Simulation summary

Q: What does transition-state theory on rev-vdW-DF2//r²SCAN+rVV10 (no better than guessing on published processes) give for the initial uptake of bis(cyclopentadienyl)dimethylhafnium after the inhibitor (dimethylamino)trimethylsilane (100 Pa; a full layer wherever it stays) on clean W(110) vs. amorphous SiO2 with 4.1 OH/nm² (precursor at 10 Pa) (remark: this method missed its lab check on sticking probabilities; first steps on ideal surfaces, not a film's selectivity; one patch of a glass that a learned potential made; the slab has a lower form; this approach missed its lab check on selectivity; uptake on SiO2 is rough; uptake on W(110) is rough)?
A: The log10 of the uptake rate on W(110) over that on SiO2 (150 °C) is 10.6 and the log10 of the uptake rate on W(110) over that on SiO2 (250 °C) is 7.2.